Computed values

r2SCAN predicts that Si-site C near the boundary between SiO₂ and polar-face 4H-SiC (1.3 Å from the C-face 4H-SiC (000-1) interface (interface 2) into the amorphous SiO₂, bonded to 4 O) (remark: one site in one model; the same calculation in HSE06 missed its lab check) has an effective correlation energy U (charge +1) of 0.40 eV.
HSE06 gives the carbon interstitial (C_i) in the vicinity of the Al₂O₃–4H-SiC(0001) interface (1.0 Å into the amorphous Al2O3 from interface 1, the Si face, (0001), of 4H-SiC against Al2O3, bonded to 1 O + 1 Si at charge +2, bonded to 1 Al + 1 H + 1 O + 1 Si at charge -2) (remark: one site in one model; includes a wider rearrangement of the stack; the defect moves or rebonds away from this site; this method missed its lab check) an effective correlation energy U (charge 0) of 0.52 eV.
HISS gives oxygen interstitial near the heterointerface of an amorphous ZrO₂ film on amorphous Al₂O₃ (depth 4.4 Å in amorphous ZrO₂ measured from interface 2, bonds to 2 O and 1 Zr in the +2 charge state and to 3 Zr in the -2 state) (remark: one site in one model; the same calculation in HSE06 missed its lab check) an effective correlation energy U (charge +1) of 1.08 eV and an effective correlation energy U (charge 0) of 0.64 eV.
HSE06 predicts that interstitial hydrogen close to the interface between SiO₂ and GaN(1-100) (host a-SiO₂, depth from interface 2: 3.5 Å, bonded neighbors: 1 O at q = +1, 1 Si at q = -1) (remark: one site in one model; its depth differs with its charge; this method missed its lab check) has an effective correlation energy U (charge 0) of -3.20 eV.
TASK predicts that an O vacancy near the interface between amorphous SiO₂ and monolayer MoS₂, SiO₂ on top (layer: amorphous SiO₂, distance from interface 1: 6.1 Å, bonded atoms: 2 Si) (remark: one site in one model; the same calculation in HSE06 missed its lab check) has an effective correlation energy U (charge +1) of -0.58 eV.
HSE06 gives a near-interfacial silicon vacancy in a SiO₂/Si₀.₇₅Ge₀.₂₅ heterostructure ((110) orientation, Si₀.₇₅Ge₀.₂₅ strained in plane to match silicon) (depth in Si₀.₇₅Ge₀.₂₅ = 4.7 Å relative to interface 1, first-shell neighbours 1×Ge, 3×Si) (remark: one site in one model; this method missed its lab check) an effective correlation energy U (charge -1) of 0.21 eV.
TASK gives a single Si vacancy in the near-interface region of SiO₂ on (111)-oriented Si (depth 0.7 Å in Si (interface 2), 1 O + 3 Si coordination) (remark: one site in one model; not converged with the cell's size; the same calculation in HSE06 missed its lab check) an effective correlation energy U (charge 0) of 1.06 eV and an effective correlation energy U (charge -1) of 0.49 eV.
HSE06 gives interstitial H near the interface of orthorhombic Hf0.5Zr0.5O2(100) on amorphous SiO2 (1.8 Å into the amorphous SiO2 from interface 1, bonded to 1 O at charge +1, bonded to 1 Si at charge -1) (remark: one site in one model; the H stays a proton, with its electrons on the stack's own atoms; its depth differs with its charge; this method missed its lab check) an effective correlation energy U (charge 0) of -2.84 eV.
HISS gives V_O near the orthorhombic HfO₂(100)/amorphous Al₂O₃ interface (layer: amorphous Al₂O₃, distance from interface 1: 1.3 Å, bonded atoms: 3 Al) (remark: one site in one model; includes a wider rearrangement of the stack; not converged with the cell's size; a lower structure may be missing; the same calculation in HSE06 missed its lab check) an effective correlation energy U (charge +1) of -1.23 eV.
HISS gives interstitial O near the interfaces of HfO₂ over SiO₂ on Si(110) (1.6 Å into the amorphous HfO2 from interface 3, the second interface of SiO2 with HfO2, bonded to 2 Hf + 1 O at charge 0, bonded to 3 Hf at charge -2) (remark: one site in one model; the defect moves or rebonds away from this site; its depth differs with its charge; the same calculation in HSE06 missed its lab check) an effective correlation energy U (charge -1) of -1.01 eV.